Computed values

When ZrNb2SiC4 (P3m1) is calculated with r²SCAN+SOC, the DOS within ~0.2 eV of E$_F$ is 0.186 states/eV per atom.
We ran DFT (PBEsol) on Fe4IrCuGe2 (P-4m2) and found that its DOS within ~0.2 eV of E$_F$ is 0.743 states/eV per atom, its degree of spin polarisation around E$_F$ is -58.53 % and its largest local magnetic moment (spin contribution) is 2.367 μ_B.
We ran DFT (LDA) on L12 ZrIr3 (Pm-3m) and found that its DOS within ~0.2 eV of E$_F$ is 0.703 states/eV per atom and its Fermi velocity averaged over the Fermi surface is 5.176 10⁵ m/s.
We ran mBEEF on SnVO$_2$ (R$\bar{3}$m, No. 166) and found that its DOS within ~0.2 eV of E$_F$ is 0.266 states/eV per atom, its Fermi velocity averaged over the Fermi surface is 5.462 10⁵ m/s, its degree of spin polarisation around E$_F$ is 61.37 % and its largest local magnetic moment (spin contribution) is 1.909 μ_B.
When B19 RhMo (uniaxial [100] strain of -2.4%) is calculated with vdW-DF-cx, the DOS within ~0.2 eV of E$_F$ is 0.830 states/eV per atom and the Fermi velocity averaged over the Fermi surface is 4.758 10⁵ m/s.
We ran TASK on CrAg3Te4 (P-43m) (on the lattice of CrAg3Se4) and found that its DOS within ~0.2 eV of E$_F$ is 0.440 states/eV per atom, its degree of spin polarisation around E$_F$ is 14.59 % and its largest local magnetic moment (spin contribution) is 3.369 μ_B.
When BiEu$_2$Sb$_2$ (Immm, No. 71) (external pressure of 1 GPa) is calculated with N12, the DOS within ~0.2 eV of E$_F$ is 1.042 states/eV per atom, the degree of spin polarisation around E$_F$ is 64.64 % and the largest local magnetic moment (spin contribution) is 6.608 μ_B.
We ran DFT (PBEsol) on Pt$_3$PdGeSi$_3$ (R3m, No. 160) and found that its DOS within ~0.2 eV of E$_F$ is 0.203 states/eV per atom.
When AuLi2 (Immm) is calculated with DFT (r2SCAN), the DOS within ~0.2 eV of E$_F$ is 0.257 states/eV per atom and the Fermi velocity averaged over the Fermi surface is 8.449 10⁵ m/s.
We ran r²SCAN+rVV10 on Cr$_2$Nb$_2$TaN$_5$ (Imm2, No. 44) and found that its DOS within ~0.2 eV of E$_F$ is 0.413 states/eV per atom, its degree of spin polarisation around E$_F$ is 3.20 % and its largest local magnetic moment (spin contribution) is 2.607 μ_B.
When Ru$_5$FeSi$_4$ (P4/mmm, No. 123) is calculated with DFT (LDA) (remark: not the ground state; doubtful), the DOS within ~0.2 eV of E$_F$ is 0.475 states/eV per atom.
When Sc$_4$S$_3$ (R$\bar{3}$m, No. 166) is calculated with r²SCAN+rVV10, the DOS within ~0.2 eV of E$_F$ is 0.551 states/eV per atom.
When GaNi$_6$Mn (P4/mmm, No. 123) (uniaxial [001] strain of -2.4%) is calculated with DFT (PBEsol), the DOS within ~0.2 eV of E$_F$ is 0.956 states/eV per atom, the degree of spin polarisation around E$_F$ is -14.61 %, the largest local magnetic moment (spin contribution) is 3.016 μ_B, the magnetocrystalline anisotropy energy (positive for an easy axis) is -0.015 meV/atom, the volumetric magnetocrystalline anisotropy K$_{mc}$ (positive for easy axis, negative for easy plane) is -0.216 MJ/m³ and the orbital moment m$_{orb}$ of the most strongly magnetic element is 0.013 μ_B.
When Al$_5$Co$_4$Ta (P4/mmm, No. 123) is calculated with DFT (r2SCAN), the DOS within ~0.2 eV of E$_F$ is 0.398 states/eV per atom.
When Ni$_5$Co (Cmmm, No. 65) is calculated with TM, the DOS within ~0.2 eV of E$_F$ is 1.200 states/eV per atom, the degree of spin polarisation around E$_F$ is -74.65 % and the largest local magnetic moment (spin contribution) is 1.761 μ_B.
We ran DFT (r2SCAN) on Al$_6$Cu (C2/m, No. 12) and found that its DOS within ~0.2 eV of E$_F$ is 0.318 states/eV per atom.